DFT-r2SCAN predicts that the lanthanum gallium silicide La3GaSi [P21/m] has an elastic constant (C44) of 37.9 GPa, an elastic constant (C55) of 26.3 GPa, an elastic constant (C66) of 46.3 GPa, an elastic constant (C15) of 0.1 GPa, an elastic constant (C25) of -2.4 GPa and an elastic constant (C35) of -0.2 GPa.

DFT-r2SCAN predicts that the rubidium potassium holmium fluoride Rb2KHoF6 [P21/c] has an elastic constant (C44) of 13.4 GPa, an elastic constant (C55) of 11.2 GPa, an elastic constant (C66) of 17.1 GPa, an elastic constant (C15) of 0.6 GPa, an elastic constant (C25) of -2.3 GPa and an elastic constant (C35) of 3.5 GPa.

DFT-r2SCAN gives Ba2MgAl intermetallic [Imm2] an elastic constant (C44) of 9.2 GPa, an elastic constant (C55) of 18.2 GPa and an elastic constant (C66) of 15.7 GPa.

DFT-r2SCAN gives monoclinic CuNb2O6 [P21/c] an elastic constant (C11) of 254 GPa, an elastic constant (C12) of 96.6 GPa, an elastic constant (C13) of 80.4 GPa, an elastic constant (C22) of 179 GPa, an elastic constant (C23) of 80.7 GPa and an elastic constant (C33) of 167 GPa.

DFT-r2SCAN predicts that K2(H6TeO6)(NO3)2·2H2O [P21/c] has an elastic constant (C44) of 11.3 GPa, an elastic constant (C55) of 15.0 GPa, an elastic constant (C66) of 11.2 GPa, an elastic constant (C15) of -3.2 GPa, an elastic constant (C25) of -6.4 GPa and an elastic constant (C35) of -5.4 GPa.

DFT-r2SCAN gives B3 F12 Sc1 [P63/m] an elastic constant (C11) of 35.8 GPa, an elastic constant (C12) of 13.6 GPa, an elastic constant (C13) of 38.8 GPa, an elastic constant (C33) of 123 GPa and an elastic constant (C44) of 34.5 GPa.

DFT-r2SCAN predicts that Bi1 La1 O2 Se1 [P21/m] has an elastic constant (C44) of 39.4 GPa, an elastic constant (C55) of 29.8 GPa, an elastic constant (C66) of 2.7 GPa, an elastic constant (C15) of 7.8 GPa, an elastic constant (C25) of -10.7 GPa and an elastic constant (C35) of -7.8 GPa.

DFT-r2SCAN gives Ta2Nb5Mo4 intermetallic [C2/m] an elastic constant (C44) of 32.9 GPa, an elastic constant (C55) of 54.7 GPa, an elastic constant (C66) of 48.9 GPa, an elastic constant (C15) of -8.8 GPa, an elastic constant (C25) of -1.0 GPa and an elastic constant (C35) of 26.2 GPa.

DFT-r2SCAN gives the titanium chromium arsenide TiCrAs [P-62m] an elastic constant (C11) of 198 GPa, an elastic constant (C12) of 37.7 GPa, an elastic constant (C13) of 97.2 GPa, an elastic constant (C33) of 224 GPa and an elastic constant (C44) of 85.2 GPa.

r²SCAN+U gives SrLa2Mn3O9 [P-3m1] an elastic constant (C11) of 328 GPa, an elastic constant (C12) of 115 GPa, an elastic constant (C13) of 114 GPa, an elastic constant (C33) of 327 GPa, an elastic constant (C44) of 101 GPa and an elastic constant (C14) of 3.1 GPa.

r²SCAN+U gives the calcium manganese tantalum oxide Ca2MnTaO6 [P-1] an elastic constant (C45) of -2.2 GPa, an elastic constant (C46) of -1.5 GPa and an elastic constant (C56) of 2.7 GPa.

DFT-r2SCAN predicts that Sc4PdCu2Ga intermetallic [R-3m] has an elastic constant (C11) of 162 GPa, an elastic constant (C12) of 74.7 GPa, an elastic constant (C13) of 60.2 GPa, an elastic constant (C33) of 178 GPa, an elastic constant (C44) of 41.7 GPa and an elastic constant (C14) of -14.3 GPa.